First-principles data

[r2SCAN+D3(BJ)] Li2H4O2BrI [Pmm2, No. 25], ε_[001] = +0.5%, uniaxial (remark: without LO-TO splitting): highest optical phonon frequency at Γ = 3587 cm⁻¹
[r2SCAN] AgGeSiAsP2 [P1]: cell volume per atom = 21 Å^3/atom
[HSE06] La2GeSi [Amm2]: calculated energy band gap = 0.0 eV
[PBEsol] Ta3W2Co [P4/mmm, No. 123]: elastic stiffness coefficient c33 = 402.9 GPa, elastic stiffness coefficient c44 = 67.52 GPa, ν_VRH = 0.356, aggregate compressional wave velocity VP = 4.600 km s⁻¹, transverse wave speed cT in a polycrystalline solid = 2.175 km s⁻¹, Debye temperature from elastic constants = 291.0 K
[HSE06] TiAgAl2 [P4/mmm, No. 123] (remark: doubtful: it includes the strain energy of another functional's geometry): formation energy = -0.3 eV per atom
[LDA] Co3Ge [Pm-3m, No. 221] (remark: doubtful; without LO-TO splitting): highest optical phonon frequency at Γ = 304 cm⁻¹
[WC] Er3InO [Pm-3m, No. 221], cell parameters taken from Sc3InO: largest atomic spin magnetic moment = 2.452 μB
[optB86b-vdW] InBiOTe [Cmme, No. 67], pressure: 1.5 GPa: calculated energy band gap = 0.0 eV
[r2SCAN] Cu2HgSiS4 [I-42m]: calculated energy band gap = 0.7 eV
[SevenNet-l3i5 (machine-learned potential)] ordered InAs0.25P0.25Sb0.5 [Cm, No. 8]: formation energy = -0.2 eV per atom
[PET-MAD-S 1.6 (machine-learned potential)] AlCuZn2 [P63/mmc] (remark: without LO-TO splitting): highest optical phonon frequency at Γ = 306 cm⁻¹
[optB88-vdW] BiSbTe2Br2 [Pm, No. 6]: formation energy = -0.6 eV per atom
[r2SCAN+D3(BJ)] Bi2STeI2 [P3m1, No. 156]: calculated energy band gap = 1.4 eV
[PBEsol] SrCa2As2 [P-3m1]: conduction-band effective mass = 0.66 mₑ
[BEEF-vdW] MoNi3Al2 [P4/mmm, No. 123]: cell volume per atom = 13 Å^3/atom
[HSE06] V6Sn2O [P-3m1, No. 164]: DOS within ~0.2 eV of EF = 0.386 states/eV per atom